Computed values

At the at 0 K, r2SCAN+rVV10 level, orthorhombic Au2O(SeO3)2 [No. 32] shows a largest clamped Pockels coefficient r of 1.57 pm/V, a largest clamped n³r of 15.3 pm/V and a clamped n³r over the permittivity along the field in the best direction of 2.86 pm/V.

At the HSE level, monoclinic Ge2Te3 [No. 15] shows a theoretical least direct gap of 1.61 eV, a density of 4.72 g/cm³ and an energy above competing phases of 8 meV/atom.

According to r2SCAN+U, delafossite copper indium oxide has a formation energy of -1.4 eV per atom.

At the GGA-PBEsol level, MgHgSe2 [I-42d] (temperature: 300, grain: 20) shows a lattice thermal conductivity along c at 300 K by the Boltzmann equation in PBEsol of 0.88 W/(m K).

At the r²SCAN level, orthorhombic Sc5Hf5Ge6 [No. 38] shows a density of 8.40 g/cm³, an energy above competing phases of 23 meV/atom, a cohesive energy of 5.51 eV/atom and a states at Fermi level of 0.39 per eV per atom.

According to r²SCAN, hexagonal CaCu3Zn2 [No. 191] has a net magnetic moment of 0.0 μB per atom.

At the strained cells' stresses (r2SCAN) level, orthorhombic Pb2MgO3 [No. 62] shows a longitudinal modulus, as AMSET was given it of 53 GPa.

At the Meep, on r2SCAN with the gap of HSE06 level, tusionite (MnSn(BO3)2) shows a wire-grid extinction ratio at 365 nm of 0.0 dB and a wire-grid transmittance at 365 nm of 96 %.